Q: What does r2SCAN meta-GGA give for the (110) face of MgZr₂Ti [P4/mmm] (film thickness 4.3 Å)?
A: The surface energy is 1.47 J/m².

Q: What does HSE12 give for the Vac(Hf)⁰ defect (12-fold site) in Hf₃Cu₆Ga₅ [C2/m] (cell size N_atoms = 28)?
A: The density of states within about 0.4 eV of the Fermi level is 0.311 states/eV per atom.

Task: estimate the rVV10 result for the P(S) defect (site 1 of 6) in TaW₂S₆ [Cm] (1 out of 30) (remark: doubtful: the average over energy may be far from the value at the Fermi level itself, and can even change the other way).
Answer: density of states within about 0.4 eV of the Fermi level 0.358 states/eV per atom

Q: What does PET-MAD-S 1.6+D3(BJ) (machine-learned potential) give for the (010) face of LaCoN₃ [C2/m] (film thickness 6.0 Å)?
A: The surface energy is 1.06 J/m².

Task: estimate the DFT (PBEsol) result for Ta₅Nb₂MoC₈ [C2/m].
Answer: density of states within about 0.4 eV of the Fermi level 0.332 states/eV per atom

Q: What does r2SCAN meta-GGA give for Ta₂MoO₆ [C2/m]?
A: The density of states within about 0.4 eV of the Fermi level is 0.402 states/eV per atom, the spin polarisation near the Fermi level is 6.03 % and the largest spin moment on one atom is 2.038 μB.

Task: estimate the r2SCAN meta-GGA result for the Co(Cr) defect (4-fold site) in Ca₂Cr₂O₅ [Cm] (1 out of 8) (remark: not the ground state).
Answer: net spin moment of the cell 23 μB and largest spin moment on one atom 2.505 μB

Task: estimate the PET-OMat-S (machine-learned potential) result for the (110) face of Ti₂TaMn₃ [P4/mmm] (film thickness 8.4 Å).
Answer: surface energy 2.35 J/m²

Q: What does r2SCAN meta-GGA give for YIrAl₄Si₂ [P4/mmm]?
A: The density of states within about 0.4 eV of the Fermi level is 0.276 states/eV per atom.

Task: estimate the HSE06 hybrid DFT result for ordered LaZnAl₀.₅In₀.₅ [Cm].
Answer: volume 24.6 Å³ per atom

Q: What does r2SCAN meta-GGA give for Tl₄ZrTe₄ [C2/m]?
A: The lattice constant a is 15.02 Å, the lattice constant b is 4.355 Å and the lattice constant c is 11.26 Å.

Task: estimate the vdW-DF-cx result for the (10-10) face of Pt₂Pd₇ [P-62m] (film thickness 6.6 Å).
Answer: density of states within about 0.2 eV of the Fermi level 2.256 states/eV per atom

Task: estimate the vdW-DF-cx result for the (100) face of CuBiO₃ [Pnma] (film thickness 13.2 Å).
Answer: density of states within about 0.2 eV of the Fermi level 0.335 states/eV per atom

Q: What does DFT (PBEsol) give for the (010) face of FeCo₂B [Pnma] (film thickness 6.5 Å)?
A: The density of states within about 0.2 eV of the Fermi level is 0.974 states/eV per atom, the spin polarisation near the Fermi level is -56.40 % and the largest spin moment on one atom is 2.297 μB.

Q: What does DFT (PBEsol) give for the (010) face of ordered GeS₀.₄Se₀.₂Te₀.₄ [Cm] (film thickness 4.0 Å)?
A: The mean distance to the nearest neighbour is 2.518 Å, the distance between the film's outermost nuclei is 3.631 Å and the shortest distance between two atoms is 2.420 Å.

Task: estimate the HSE06 hybrid DFT result for the Ni(Ge)⁰ defect (next to 3 Co and 7 Ni) in CoNiGe [Pmc2₁] (24-atom supercell, referenced to the pure elements) (remark: doubtful: it includes the strain energy of another functional's geometry).
Answer: formation energy -2.93 eV